Computed values

1. TiNb2Zn6 [P6/mmm], Ti_Nb^× defect, 27-site supercell, all Δμ = 0 relative to the elemental phases: PET-OMAD-S (machine-learned potential) formation energy -0.53 eV
2. TaMnTe2, V_Mn^× defect in a sheet, supercell of 32 atoms: HSE06 (remark: doubtful: the k-mesh, or the interpolation on it, may be too coarse) net spin moment of the cell 16.61 μB
3. Cu3VSeS3 [R3m]: MACE-MPA-0+D3(BJ) (machine-learned potential) volume 19.3 Å³/atom
4. Fr2RbLuF6(110) surface [Fm-3m], 10.2 Å thick film: HSE06 calculated smallest direct gap 6.854 eV